amorphous InGaZnO4 of low density (5.53 g/cm³), O atom (bonded to 2 Ga and 2 Zn; 3.79 Å from the defect) at an O vacancy holding one H (charge +1; as H on metal; the missing O was bonded to 1 In and 2 Zn; nearest metals Zn at 1.5 Å, Zn at 1.6 Å, In at 2.5 Å, Ga at 2.9 Å and Zn at 3.4 Å) by HSE06 on r2SCAN geometries (remark: such values missed their lab check; a learned potential made the glass) => quadrupole coupling C_Q of ¹⁷O -2.53 MHz